- PtGa₂Te₄ (space group #87): HSE06+D3 volume 26.8 Å³ per atom
- PdH₄ (space group #139): DFT (r2SCAN) net moment 0.00 μB per atom
- Cs₅SiBiAs₂ (space group #62), temperature: 300: Boltzmann equation in PET-MAD, on a structure that the potential relaxed and DFT didn't mean lattice thermal conductivity at 300 K by the Boltzmann equation in a learned potential 0.28 W/(m K), lattice thermal conductivity in its best direction at 300 K by the Boltzmann equation in a learned potential 0.35 W/(m K), lattice thermal conductivity in its worst direction at 300 K by the Boltzmann equation in a learned potential 0.24 W/(m K), ratio of the best direction's lattice thermal conductivity to the worst's at 300 K by the Boltzmann equation in a learned potential 1.42, mean lattice thermal conductivity with one isotope of each element at 300 K by the Boltzmann equation in a learned potential 0.28 W/(m K), mean width of the phonons, as a share of their frequency, at 300 K by the Boltzmann equation in a learned potential 4.23 %
- half-Heusler VCoSn (space group F-43m), temperature: 300, bands: hse06, carriers: holes, doping: 19: AMSET without the carriers' screening of phonons (r²SCAN's bands fitted to HSE06's, with spin-orbit coupling) mobility of holes at 300 K by AMSET 33 cm²/(V s), mobility of holes at 300 K by AMSET along the second-best axis 33 cm²/(V s), share of polar phonons in the pure crystal's scattering of holes at 300 K 64 %, rate at which polar phonons scatter holes in the pure crystal at 300 K 21.6 per ps, mobility with 10¹⁹ holes per cm³ at 300 K by AMSET 29 cm²/(V s), conductivity with 10¹⁹ holes per cm³ at 300 K by AMSET 47 S/cm
- LaSe₂ (space group #129): DFT (r2SCAN) width of the clear window above the lowest plasmon 0.00 eV, width of the hyperbolic range of photon energy 1.67 eV, chroma C* 26, lightness L* 54, redness a* 26, yellowness b* 3
- Ba(IO3)2 (space group C2): r²SCAN+rVV10 net moment 0.00 μB per atom
- CaN2 (space group I4/mmm): DFT (r2SCAN) shear modulus 33 GPa, Young's modulus 88 GPa
- RbZnCl₃ (space group #63): DFT (r2SCAN) density 2.87 g/cm³, energy above competing phases 43 meV/atom, cohesive energy 2.95 eV/atom